First-principles data

When the reaction SiH3CH3* → SiH2CH3* + H* on Si-terminated CoSi2(111) precovered with 1.3 iPr-amd per nm² (1.49 nm² cell, iPr-amd: N,N'-diisopropylacetamidinate) is calculated with rev-vdW-DF2 (remark: not checked against measurements), the reaction energy at infinite separation of the adsorbed species is -0.74 eV.
When the reaction Ta(CH3)2(NH)Cl2* → Ta(CH3)2NCl2* + H* on N-terminated ε-TaN(10-11) is calculated with optB88-vdW//rev-vdW-DF2 (remark: this method puts whole depositions too far uphill), the reaction energy at infinite separation of the adsorbed species is -0.96 eV.
When the elementary step HI* → H* + I* on the (111) surface of Al3Sc terminated by both Al and Sc, pre-covered with 6.0 I per nm² (1.16 nm² cell) is calculated with r2SCAN+rVV10//rev-vdW-DF2 (remark: not checked against measurements), the reaction energy at infinite separation of the adsorbed species is -1.38 eV.
We ran r2SCAN+rVV10//rev-vdW-DF2 on the conversion of surface-bound CH3OH to surface-bound CH2OH and one H adatom on Ir(111) with acac preadsorbed at an areal density of 1.9 nm⁻² (1.61 nm² cell, acac: acetylacetonate) (remark: not checked against measurements) and found that its reaction energy at infinite separation of the adsorbed species is -0.16 eV.
When the dissociation of adsorbed CH3OH into adsorbed CH3O and H on O-precovered Ru(0001) (11.8 O atoms per nm²) (1.02 nm² cell) is calculated with optB88-vdW//rev-vdW-DF2 (remark: not checked against measurements), the reaction energy at infinite separation of the adsorbed species is 0.50 eV.
We ran optB88-vdW//rev-vdW-DF2 on the Al(C2H5)2* + CuI* → Al(C2H5)2I* + Cu* step on the (001) facet of the η2 phase of CuAl with Al/Cu termination, Miller indices referred to axes b < c < a (remark: this method puts whole depositions too far uphill) and found that its reaction energy at infinite separation of the adsorbed species is 0.18 eV.
We ran r2SCAN+rVV10 on the reaction O-H* + O-SiH2(NHtBu)* → (O)2SiH2* + tBuNH2 (later ligand exchange; following O-H* + SiH2(NHtBu)2 → O-SiH2(NHtBu)* + tBuNH2; the grafted Si is bonded to one O of the surface) on hydroxylated alpha-Al2O3 (0001) surface with 15.3 bridging OH groups per square nanometre (1.37 nm² cell) (remark: not checked against measurements) and found that its energy change of reaction to the separated products at the most favorable site identified is 0.46 eV.
When the reaction O-H* + MgCp2 → O-Mg(C5H5)* + CpH (first ligand exchange) on m-HfO2(-111) carrying 2.3 terminal OH/nm², 2.3 bridging OH/nm² and 2.3 H2O/nm² (1.31 nm² cell) is calculated with r2SCAN+rVV10 (remark: not checked against measurements), the reaction energy ΔE, separated reactants → separated products is -1.44 eV, the reaction energy ΔE, separated reactants → adsorbed products (before desorption) is -1.68 eV and the energy required to desorb the gaseous product is 0.24 eV.
We ran r2SCAN+rVV10//rev-vdW-DF2 on CH3Br* → CH3* + Br* over the clean Al-terminated D023-ZrAl3(110) surface (remark: not checked against measurements) and found that its reaction energy at infinite separation of the adsorbed species is -2.12 eV.
We ran optB88-vdW//rev-vdW-DF2 on CH3C(CH2)NCHCHNC(CH3)CH3* → CH3C(CH3)NCHCHN* + CH3CCH2* on Al-terminated NiAl(100) (remark: not checked against measurements) and found that its reaction energy at infinite separation of the adsorbed species is -0.02 eV.
When the reaction Al(CH3)* + H* → Al* + CH4* on Rh(100) is calculated with RPBE//rev-vdW-DF2 (remark: this method puts whole depositions too far uphill), the reaction energy at infinite separation of the adsorbed species is 0.37 eV.
When the reaction Cl(g) + H* → HCl(g) (abstraction by a radical) at a surface C atom on 4H-SiC(000-1) with hydrogen surface termination (0.98 nm² cell) is calculated with HSE06-D3(BJ)//r2SCAN+rVV10 with a CCSD(T) cluster correction (remark: not checked against measurements), the overall reaction energy ΔE (isolated reactants → isolated products) is 0.02 eV.
When the reaction Hf(CpH)(NH2)Cl* → Hf(CpH)Cl* + NH2* on Hf/N-terminated HfN(100) is calculated with r2SCAN+rVV10//rev-vdW-DF2 (remark: this method puts whole depositions too far uphill), the reaction energy at infinite separation of the adsorbed species is 0.82 eV.
When Al(CH3CH(CH2)CH3)2Cl* → Al(CH3CH(CH2)CH3)Cl* + CH3CH(CH2)CH3* on the Al/Ru-terminated RuAl(110) surface is calculated with RPBE//rev-vdW-DF2 (remark: this method puts whole depositions too far uphill), the reaction energy at infinite separation of the adsorbed species is -0.24 eV.
When Ti(CH3)Cl3* + AlH3* → Ti(CH3)Cl2* + AlH3Cl* on Al3Ti(110) (Al termination) is calculated with rev-vdW-DF2 (remark: this method puts whole depositions too far uphill), the reaction energy at infinite separation of the adsorbed species is 0.24 eV.
We ran rev-vdW-DF2 on the reaction Si2H6* + F* → SiH3SiH2* + HF* on Mo/Si-terminated tetragonal MoSi2(110) (remark: not checked against measurements; an adsorbate has partly split) and found that its reaction energy at infinite separation of the adsorbed species is 0.63 eV.
We ran r2SCAN on r2SCAN+rVV10 geometries on the reaction Si-N + H2 → Si-H + H-N of one molecule with one Si-N bond in amorphous Si46N32C26H28 (SiCN:H, [H] = 21 at.%) (at one 1.94 Å bond picked for a low transition state, with the attacked Si bonded to 2 N and 2 C, and the leaving N to 3 Si at angles of 103° and 144° to the bond) (remark: the same calculation in r2SCAN+rVV10 missed its lab check on reaction energies; the glass is a bond-switching model; this glass's gap and easiest reactions may be those of defects) and found that its E(product) − E(empty glass) − E(free molecule) is -0.56 eV.
We ran HSE06-D3(BJ)//r2SCAN+rVV10 on the etch step (*Si)2(*SiF)SiF + F(g) → (*Si)(*SiF)SiF2 + *Si• (F• breaking the Si-Si back bond) on Si(100)-(2×1) surface with every surface dimer terminated by one F per atom (1.18 nm² cell) (remark: not checked against measurements; the path was followed in a higher electronic state) and found that its ΔE from the separated reactants to the product is -3.48 eV.
When the formation of surface-bound Mo(N(CH3)2)3 and N(CH3)2 fragments from adsorbed Mo(N(CH3)2)4 on the (110) face of Mo5Si3 terminated by Si atoms is calculated with RPBE//rev-vdW-DF2 (remark: this method puts whole depositions too far uphill), the reaction energy at infinite separation of the adsorbed species is -0.83 eV.
When the ligand transfer F* + BCl3 → Cl* + BFCl2, which hands Cl to a top La atom (originally bonded to 9 F; already with 1 Cl in place of as many F) on LaF3(0001) surface (1.33 nm² cell) is calculated with r2SCAN+rVV10 (remark: not checked against measurements; other bonds change too), the overall reaction energy, separated reactants to separated products is -0.74 eV, the reaction energy before product desorption, relative to the separated reactants is -1.15 eV and the E_des(product) is 0.41 eV.
When the etch step (*N)2SiF2 + F2(g) → (*N)SiF3 + *NF (F2 breaking the Si-N back bond; once the site has reacted with 1 HF) on amorphous Si3N4 with surface concentrations [F] = 4.3 nm⁻² and [NH] = 4.3 nm⁻² (at the Si that starts bonded to F at 1.58, F at 1.58, N at 1.72 and N at 1.74 Å, whose 1.74 Å bond breaks, 1.16 nm² cell) is calculated with HSE06-D3(BJ)//r2SCAN+rVV10 (remark: not checked against measurements; its edge-sharing tetrahedra may be unusually reactive; one patch of a glass that a learned potential made; one site of one small amorphous model; the surface is metastable, as it has a lower form), the reaction energy ΔEr (product relative to isolated reactants) is -3.57 eV.
We ran r2SCAN+rVV10//rev-vdW-DF2 on the H-transfer step from adsorbed CCHCH2CHCCH2CH2CO to the Pt(111) surface, CCHCH2CHCCH2CH2CO* → CCHCH2CHCCHCH2CO* + H* (remark: not checked against measurements) and found that its reaction energy at infinite separation of the adsorbed species is -0.12 eV.
We ran rev-vdW-DF2 on *HCOOH → *HCOO + *H on CH2CHCHCH2*-precovered Mo(110), 1.8 CH2CHCHCH2* nm⁻² (1.12 nm² cell) (remark: not checked against measurements; the layer has a lower arrangement that the search missed) and found that its reaction energy at infinite separation of the adsorbed species is -1.45 eV.
When the surface reaction Mo(NH)(PF3)(ads) → MoN(PF3)(ads) + H(ads) on the Mo/N-terminated (001) plane of β-Mo2N is calculated with rev-vdW-DF2 (remark: this method puts whole depositions too far uphill; a ligand is bound by another atom than usual), the reaction energy at infinite separation of the adsorbed species is 0.18 eV.